Computed values

crystal	symmetry	system	functional	remark	result
FePt2Ni	P2/m, no. 10	-	r2SCAN meta-GGA	-	theoretical band-gap energy 0.00 eV
AuPTe	Cm, no. 8	uniaxial [010] strain of +2.4%, laterally clamped	PET-OMat-S (machine-learned potential)	doubtful: it relaxed to a cell whose proportions differ from the given one's by over 8%	energy difference ΔE with respect to the unstrained lattice 5.741 meV/atom; uniaxial stress (+ tensile, − compressive) 2.999 GPa